Calculated properties

silicon (space group Fd-3m) substitutionally doped with gallium to 9.2×10²⁰ atoms/cm³ (1.85 atomic percent), periodic array of neutral dopants, at the undoped r2SCAN lattice, no spin-orbit coupling / r2SCAN (remark: not checked against measurements) / impurity scattering potential for holes (rms matrix element times cell volume) at q = 0.67 Å⁻¹ and 0.38 eV from the valence band edge: 44 eV Å³
(1 1 -2 12)[1-100] symmetrical tilt boundary in hexagonal close-packed ruthenium / r2SCAN + Landauer transport (remark: this method missed its lab check; may not be converged) / area-normalized resistance: 0.674 fΩ m² / average probability of electron reflection: 53.8 % / areal Landauer conductance: 0.7981 ×10¹⁵ S/m²